Computed values

Q: What does hybrid DFT (HSE06) give for HfTiSi2O8 (I-4m2, #119)?
A: The theoretical energy band gap is 4.28 eV.

Task: estimate the DFT (r2SCAN) result for AlB2-type vanadium diboride (P6/mmm, #191) (+3% shear strain between [0001] and [1-100]).
Answer: theoretical energy band gap 0.00 eV
In experiments on unstrained VB2 (P6/mmm), the band gap is 0 eV (a metal, no gap).

Task: estimate the PBEsol+SOC result for RuPt4 (R-3m, #166).
Answer: theoretical energy band gap 0.00 eV

Task: estimate the PBEsol+DMFT result for NbMoSeTe3 (P3m1, #156) (+1.5% biaxial strain in the (0001) plane).
Answer: theoretical energy band gap 0.00 eV

Q: What does DFT (r2SCAN) give for C40 tungsten disilicide (remark: doubtful: the gap is so narrow that the bands may be crossed or inverted)?
A: The theoretical energy band gap is 0.13 eV.
When WSi2 (hexagonal, P6222) is measured, the band gap is 0.4 eV (film, from temperature dependence of resistivity, resistivity versus temperature).

Q: What does r2SCAN+rVV10 give for Hf2ZrCo3Zn3In3 (Imm2) (remark: doubtful: so small a gap may close between the k-points)?
A: The theoretical energy band gap is 0.02 eV.

Q: What does MS2 give for LaAgCdSb2 (P3m1, #156) (at 3 GPa)?
A: The theoretical energy band gap is 0.15 eV.

Q: What does HSE06+D3(BJ) give for PtCl3I (C2/m, #12) (-2.4% biaxial strain in the (001) plane)?
A: The theoretical energy band gap is 1.33 eV.

Task: estimate the DFT (LDA) result for CoNiRu4 (P4/mmm, #123).
Answer: theoretical energy band gap 0.00 eV

Q: What does hybrid DFT (HSE06) give for In7PAs6 (R3m, #160) (at 8 GPa)?
A: The theoretical energy band gap is 1.11 eV.

Task: estimate the HSEsol result for HfRuCoZn (F-43m) (on the lattice of HfRuCoAl).
Answer: theoretical energy band gap 0.00 eV

Q: What does r2SCAN+SOC give for Pb4S2SeTe (P4mm, #99) (+4.5% uniaxial strain along [100], other dimensions held) (remark: doubtful: the gap is so narrow that the bands may be crossed or inverted)?
A: The theoretical energy band gap is 0.09 eV.

Task: estimate the GW (G₀W₀@r2SCAN) result for CsCu2Cl2I (P21/m, #11).
Answer: theoretical energy band gap 3.53 eV

Q: What does r2SCAN0 give for Zr2Te3SeCl4 (Cm) (+4.5% shear strain between [100] and [010])?
A: The theoretical energy band gap is 2.31 eV.

Task: estimate the GW (G₀W₀@HSE06) result for Ba3MgN2O (P4/mmm).
Answer: theoretical energy band gap 1.03 eV

Task: estimate the MS1 result for InBNP (P3m1, #156) (at 10 GPa).
Answer: theoretical energy band gap 0.27 eV

Task: estimate the BEEF-vdW result for WAl3 (Pmm2, #25).
Answer: theoretical energy band gap 0.00 eV

Task: estimate the hybrid DFT (HSE06) result for Ba2PtZnN (P4/mmm, #123).
Answer: theoretical energy band gap 0.00 eV

Task: estimate the MS-B86bl result for InNiSn (P4/nmm, #129).
Answer: theoretical energy band gap 0.00 eV

Task: estimate the hybrid DFT (HSE06) result for Rb2NaRhI4Br2 (C2/m) (at 4 GPa).
Answer: theoretical energy band gap 1.83 eV

Task: estimate the rSCAN result for Zr2Hf3Ir (R-3m, #166) (on the lattice of Zr2Ti3Ir).
Answer: theoretical energy band gap 0.00 eV

Task: estimate the DFT (PBEsol) result for SrCa2PbTeSe3 (Pm, #6).
Answer: theoretical energy band gap 2.03 eV

Q: What does DFT (r2SCAN) give for Ti3MoIr2 (Cmmm, #65)?
A: The theoretical energy band gap is 0.00 eV.

Q: What does DFT (PBEsol) give for SrPb5S6 (C2/m, #12) (at 1.5 GPa)?
A: The theoretical energy band gap is 0.81 eV.